DFT results

formula & system & functional & remark & enthalpy of mixing from the two-dimensional end members HfSn$_{2}$S$_{5}$Se and HfSn$_{2}$Te$_{5}$Se of the same structure type [meV atom⁻¹] \\
\hline
HfSn$_{2}$TeS$_{4}$Se & 2D sheet & GGA-PBE & doubtful: it includes the strain energy of another functional's geometry & 3.556 \\